Calculated properties

Q: What does HSE06 (partly with r2SCAN force constants) + T-matrix and Boltzmann transport give for interstitial Fe (Fe_i) in 4H-SiC [#186] (4H polytype, +2 charge state, free-carrier scattering neglected, directionally averaged) (remark: the same calculation in r2SCAN missed its lab check on dopants that give free carriers; the defect's scattering is probably a little low)?
A: The κph (T = 300 K, n_def = 1 × 10¹⁷ cm⁻³) is 471 W m⁻¹ K⁻¹, the lattice thermal conductivity κL (300 K, 1e18 defects/cm³) is 464 W m⁻¹ K⁻¹, the lattice heat conductivity for 1 × 10¹⁹ defects per cubic centimeter at 300 K is 407 W m⁻¹ K⁻¹, the lattice contribution to the thermal conductivity at 300 K with 1 × 10²⁰ defects per cm³ is 233 W m⁻¹ K⁻¹ and the κph (T = 300 K, n_def = 1 × 10²¹ cm⁻³) is 89.6 W m⁻¹ K⁻¹.